First-principles data

HSE run on Na2O6TeZr (R-3, rhombohedral) finished: average volume per atom = 12 Å3/atom
PET-OMat-S+D3(BJ) (machine-learned potential) run on GaInS3 (Cc, monoclinic) finished: average volume per atom = 24 Å3/atom
GGA-PBEsol run on HfNb2Si2W (Fmm2, orthorhombic) finished: average volume per atom = 16 Å3/atom
r²SCAN run on ordered Cd0.25Hg0.25Zn0.5Te (Pm, monoclinic) finished: average volume per atom = 32 Å3/atom
PET-OMat-S (machine-learned potential) run on TiMoWO9 (P4mm) finished: average volume per atom = 14 Å3/atom
PET-MAD-S 1.6 (machine-learned potential) run on CGe (P-6m2, hexagonal) finished: average volume per atom = 12 Å3/atom
PET-OMat-S (machine-learned potential) run on InScTl2Se4 (P2/m) finished: average volume per atom = 28 Å3/atom
r²SCAN run on Al3Nb2Ru (P6_3/mmc, hexagonal) finished: average volume per atom = 15 Å3/atom
MACE-MPA-0 (machine-learned potential) run on AgGa2InLa (F222, orthorhombic) finished: average volume per atom = 22 Å3/atom
GGA-PBEsol run on AgCa2 (P-62m, hexagonal) finished: average volume per atom = 29 Å3/atom
BEEF-vdW run on ordered Zr5Zn0.5Cd0.5Pb3 (P-31m, trigonal) finished: average volume per atom = 23 Å3/atom
PET-OMAD-S (machine-learned potential) run on Cu2Rh5 (Immm, orthorhombic) finished: average volume per atom = 13 Å3/atom
MACE-MPA-0 (machine-learned potential) run on ordered W0.625Mo0.375 (R32, rhombohedral) finished: average volume per atom = 16 Å3/atom
r2SCAN+D3(BJ) run on S2Se3TeTi3 (Cm, monoclinic) finished: average volume per atom = 22 Å3/atom
GGA-PBEsol run on CrRu5 (P-62m, hexagonal) finished: average volume per atom = 13 Å3/atom
GGA-PBEsol run on MnNi6Al (P4/mmm) finished: average volume per atom = 11 Å3/atom